Calculated properties

Formula; Space group; Functional; Result
tetragonal RbSrBi; P4/nmm, no. 129; HSE06; theoretical smallest valence-to-conduction band separation at the same k-point 1.33 eV
CsFe2TeSe2; Cmcm; r²SCANh; "theoretical smallest valence-to-conduction band separation at the same k-point 1.98 eV; density 4.71 g/cm3"